Calculated properties

With DFT-r2SCAN, we obtain for Ni$_2$Al in P-3m1, no. 164 a formation enthalpy of -0.36 eV atom⁻¹.

With DFT-HSE06, we obtain for ThNCl in P4/nmm a theoretical E$_g$^dir of 3.92 eV.

With DFT-PBEsol, we obtain for Pr3Ga5O12 in Ia-3d a bulk elastic modulus of 162 GPa.

With DFT-HSE06, we obtain for Ca$_2$Mn$_4$As$_3$P in P4mm, no. 99 a theoretical E$_g$^dir of 0.95 eV.

Calculations on La$_2$MnGaO$_6$ in C2/m, no. 12 with DFT-r2SCAN yield a ρ of 6.88 g/cm3 and an atomisation energy per atom of 6.06 eV atom⁻¹.

Calculations on NaTeO$_3$ in R3, no. 146 with DFT-r2SCAN yield a magnetization M of 0.00 μB/atom.

Calculations on Sc$_2$BiSb in P4/mmm, no. 123 with r²SCAN+rVV10 yield a cell volume per atom of 25.9 Å³/atom.

Calculations on Y$_2$Pb$_5$Sn in Pmmm, no. 47 with DFT-r2SCAN yield a frequency of the highest optical mode at q = 0 neglecting LO–TO splitting of 133 cm-1, a frequency of the lowest-lying optical mode of 35 cm-1 and an in-phase vibration frequency of Y and its periodic replicas of 98 cm-1.